{"compound": "stannous metaphosphate", "space_group": "#5", "method": "DFT-PBE", "volume [Å³ per atom]": 27}
{"compound": "potassium barium yttrium fluoride KBaYF6", "space_group": "#216", "method": "DFT (r2SCAN)", "volume [Å³ per atom]": 23}
{"compound": "ScMnCoRh intermetallic", "space_group": "#216", "method": "DFT (r2SCAN)", "volume [Å³ per atom]": 14}
{"compound": "Gd2NiAu intermetallic", "space_group": "#38", "method": "DFT (r2SCAN)", "volume [Å³ per atom]": 23}
{"compound": "MgClF", "space_group": "P4/nmm", "method": "DFT (r2SCAN)", "volume [Å³ per atom]": 15}
{"compound": "Pb7Th3Si6O25", "space_group": "P1", "method": "DFT (r2SCAN)", "volume [Å³ per atom]": 15}
{"compound": "K3Mg2F7", "space_group": "I4/mmm", "method": "r2SCAN0", "volume [Å³ per atom]": 14}
{"compound": "B1 Be1 Ga1 S4", "space_group": "#16", "method": "HSEsol", "volume [Å³ per atom]": 16}
{"compound": "magnesium palladium arsenide MgPdAs", "space_group": "#62", "method": "DFT (r2SCAN)", "volume [Å³ per atom]": 17}
{"compound": "ruthenium rhodium boride RuRh2B2", "space_group": "#160", "method": "DFT-PBE", "volume [Å³ per atom]": 11}
{"compound": "lanthanum lutetium aluminum oxide La2LuAlO6", "space_group": "#148", "method": "hybrid DFT (HSE06)", "volume [Å³ per atom]": 13}
{"compound": "BiCuF6", "space_group": "R-3", "method": "DFT (r2SCAN)", "volume [Å³ per atom]": 14}